First-principles data

Task: estimate the HSE06 on r2SCAN geometries result for an O atom (bonded to 1 In and 2 Zn; to 1 In, 1 Ga and 2 Zn without the defect; 3.88 Å from the defect) at an O vacancy (charge 0; the missing O was bonded to 1 In, 1 Ga and 1 Zn; nearest metals In at 1.8 Å, Zn at 1.9 Å, Ga at 2.3 Å, In at 2.9 Å and In at 3.5 Å) in amorphous InGaZnO4 (remark: such values missed their lab check; a learned potential made the glass).
Answer: oxygen-17 quadrupolar coupling C_Q -2.83 MHz